DFT results

At the RPBE ΔSCF on r2SCAN+rVV10 geometries level, a surface Ru atom (bonded to 9 Ru, and to Ru of the adsorbate; level with the adsorbate-free surface's top heavy atom; one of 3 alike) beside intact adsorbed (benzene)(1,3-cyclohexadiene)ruthenium on bare Ru(0001) (coverage 0.99 per nm²) (remark: its lab check passed, but had no case like this; partly dissociated, with a bond stretched by over 18%) shows a Ru 3d5/2 BE (vs. E_F, one-point calibration to experiment) of 279.76 eV and a Ru 3d5/2 chemical shift referenced to the substrate's own Ru 3d5/2 line of -0.23 eV.